First-principles data

According to PBEsol on HSE06 geometries, a Cl–Ca defect pair (Cl_O–Ca_Zr) in m-ZrO2 (charge -2, spin 1/2, on the O site with 3 Zr at a mean 2.09 Å, about C1 symmetry, nucleus: Ca with 6 O at 2.21 to 2.45 Å and 1 Cl at 2.66 Å, part of the defect, 3.63 Å from the atom with the most spin) (remark: the isotropic part lacks core polarization) has an isotropic ⁴³Ca hyperfine coupling a of 0.16 MHz and an axial ⁴³Ca hyperfine coupling b (A∥ = a + 2b) of 0.05 MHz.
At the PBEsol on HSE06 geometries level, Ca on Hf's site next to a vacancy of O in monoclinic HfO2 [P21/c] (charge +1, spin 1/2, on the O site with 3 Hf at a mean 2.08 Å, about C1 symmetry, nucleus: Ca with 6 O at 2.20 to 2.32 Å, part of the defect, 2.26 Å from the atom with the most spin) (remark: this charge is never the stable one; the isotropic part lacks core polarization) shows an isotropic ⁴³Ca hyperfine coupling a of 2.10 MHz and an axial ⁴³Ca hyperfine coupling b (A∥ = a + 2b) of -0.46 MHz.
At the HSE level, a Ca–Ca defect pair (Ca_Y–Ca_Y) in cubic Y2O3 (charge -1, spin 1/2, on the Y site with 6 O at a mean 2.28 Å and the Y site with 6 O at a mean 2.28 Å, about C1 symmetry, nucleus: Ca with 6 O at 2.24 to 2.63 Å, part of the defect, 2.63 Å from the atom with the most spin) (remark: this charge is never the stable one; the isotropic part lacks core polarization) shows an isotropic ⁴³Ca hyperfine coupling a of 4.24 MHz and an axial ⁴³Ca hyperfine coupling b (A∥ = a + 2b) of -0.97 MHz.
At the r2SCAN on HSE06 geometries level, Ca on Al's site next to Ca on Al's site in wurtzite AlN [P63mc] (charge 0, spin 1, about C1 symmetry, nucleus: Ca with 5 N at 2.16 to 2.70 Å, part of the defect, 2.27 Å from the atom with the most spin) (remark: the isotropic part lacks core polarization) shows an isotropic ⁴³Ca hyperfine coupling a of -1.48 MHz and an axial ⁴³Ca hyperfine coupling b (A∥ = a + 2b) of -4.47 MHz.
According to r2SCAN on HSE06 geometries, Ca on Ga's site next to Mn on Ga's site in wurtzite GaN [P63mc] (charge +1, spin 1, about Cs symmetry, nucleus: Ca with 4 N at 2.21 to 2.29 Å, part of the defect, 3.18 Å from the atom with the most spin) (remark: the isotropic part lacks core polarization) has an isotropic ⁴³Ca hyperfine coupling a of -1.64 MHz and an axial ⁴³Ca hyperfine coupling b (A∥ = a + 2b) of -0.16 MHz.